DFT results

reaction RhCp(CO)2* → RhCp(CO)* + CO* on Rh(211) precovered with 1.7 (Cp) per nm², 1.78 nm² cell | optB88-vdW//rev-vdW-DF2 (remark: the same calculation in rev-vdW-DF2 missed its lab check on clean surfaces' barriers; the layer rearranges into a higher form than its reference, and a lower one may exist; the search may have missed a lower arrangement of the layer) | apparent activation energy relative to the gas-phase reactant -3.85 eV | change in apparent activation energy relative to the clean surface, both measured from the gas phase 0.63 eV
reaction AlH3(N(CH3)3)* → AlH3* + N(CH3)3* on Al-terminated RuAl(100) precovered with 22.3 Ru per nm², 1.07 nm² cell | RPBE//rev-vdW-DF2 (remark: the layer has a lower arrangement that the search missed; the program warned about an electronic state; the layer is metastable) | apparent activation energy relative to the gas-phase reactant -2.69 eV | change in apparent activation energy relative to the clean surface, both measured from the gas phase -2.02 eV
elementary step CH3CH(CH3)OH* → CH3CH(CH3)O* + H* over Mo(110) in the presence of 1.7 adsorbed PhEt molecules per nm², 1.75 nm² cell, PhEt: ethylbenzene | RPBE//rev-vdW-DF2 (remark: the search may have missed a lower arrangement of the layer; any barrier to entering the layer is left out) | apparent activation energy relative to the gas-phase reactant 0.63 eV
the reaction WOF4* → WOF3* + F* on Si-terminated tetragonal WSi2(112) precovered with 18.5 W per nm², 1.24 nm² cell | optB88-vdW//rev-vdW-DF2 (remark: the same calculation in rev-vdW-DF2 missed its lab check on clean surfaces' barriers; the layer is metastable; only an estimate, as no saddle converged) | apparent activation energy relative to the gas-phase reactant -5.47 eV
loss of one H atom from adsorbed (CH3)2NNH2 to the Ru(0001) surface, leaving CH3N(CH2)NH2* and H*, at a fluorine precoverage of 11.8 atoms per nm², 1.02 nm² cell | optB88-vdW//rev-vdW-DF2 (remark: the same calculation in rev-vdW-DF2 missed its lab check on clean surfaces' barriers; the barrier may be too high, as the path starts above the reactants' lowest state; any barrier to entering the layer is left out) | apparent activation energy relative to the gas-phase reactant -1.29 eV
transfer of one iodine atom from AlI3* to the surface, leaving AlI2*, on Al/Ir-terminated IrAl(110) with Ir preadsorbed at an areal density of 15.6 nm⁻², 1.02 nm² cell | RPBE//rev-vdW-DF2 | apparent activation energy relative to the gas-phase reactant -1.63 eV
the reaction Ni(CH2CHCH2)(Cp)* → Ni(Cp)* + CH2CHCH2* on Al/Ni-terminated NiAl(110) precovered with 22.4 Ni per nm², 0.94 nm² cell | r2SCAN+rVV10//rev-vdW-DF2 (remark: the same calculation in rev-vdW-DF2 missed its lab check on clean surfaces' barriers; the surface itself rearranges; may include the slab's own magnetism; the layer rearranges into a higher form than its reference, and a lower one may exist; only an estimate, as no saddle converged) | apparent activation energy relative to the gas-phase reactant -3.16 eV
reaction MoH2Cp2* → MoH2(Cp)* + (Cp)* on Si-terminated tetragonal MoSi2(112) precovered with 3.0 (Cp) per nm², 1.65 nm² cell | RPBE//rev-vdW-DF2 (remark: the saddle has no imaginary mode on a rigid slab; the search may have missed a lower arrangement of the layer; a lower path may have been missed; DFT didn't follow the whole path) | apparent activation energy relative to the gas-phase reactant 3.08 eV